Calculated properties

compound & space group & system & method & EA [eV] & experiment \\
\hline
CuPt-ordered In2AsSb & R3m & (11-20) surface, 6.6 Å film & vdW-DF-C09 & 4.51 & - \\
alpha-SnO & - & two-dimensional crystal, 3L & DFT-LDA & 3.93 & SnO (P4/nmm): electron affinity = 3.8 eV (printed film about 4 nm thick, UPS) \\
Sc2Ni2SnTe & R3m & (11-20) surface, 4.3 Å film & DFT-LDA & 3.70 & - \\
w-BN & P63mc & (11-20) slab, 6.4 Å thick film & GGA-PBE & 2.87 & BN (cubic, F-43m): electron affinity = -0.3 eV \\